Calculated properties

Task: estimate the r2SCAN-D4//rev-vdW-DF2 result for gaseous TaF5 in the saturated vapor over solid Ta4F20 (molecular solid, space group: C2/m, formula units per primitive cell: 1) (remark: the same calculation in rev-vdW-DF2 missed its lab check on differences between like compounds; melting and decomposition are ignored; a very soft mode may overstate the entropy and pressure).
Answer: amount fraction at the temperature at which the equilibrium vapour pressure is 1 Torr 0.0033

Q: What does PBEsol ΔSCF on r2SCAN+rVV10 geometries give for an Al atom (in CH4AlO; bonded to O and C, and to 2 O of the surface) of the adsorbed product of the step O-AlMe2* + H2O → O-AlMe(OH)* + CH4 (earlier: AlMe3 monomer binds at O-H and loses Me as CH4) on α-cristobalite SiO2(101) surface with 4.9 single silanol groups per nm² (adsorption density 0.61 nm⁻²) (remark: not checked against measurements; the product may have lower forms)?
A: The Al 2p3/2 chemical shift referenced to Al bonded to 3 C in trimethylaluminum (TMA) vapor is 0.19 eV.